DFT results

Cs4Ag2PBi in Amm2 by r2SCAN → calculated minimum direct band gap 1.296 eV
Zn2MnCaBaAs2O2 in I4mm by HSE06 → calculated VBM–CBM gap 0.00 eV
Pd5Ti3 in P4/mmm, -2.4% uniaxial strain along [100] by AM05 → electronic density of states near the Fermi level (within about 0.2 eV) 0.752 states/eV per atom
InPtZr in P-62m by MACE-MPA-0 (machine-learned potential) → lowest ω_opt(Γ) (< 0 if imaginary) 59.54 1/cm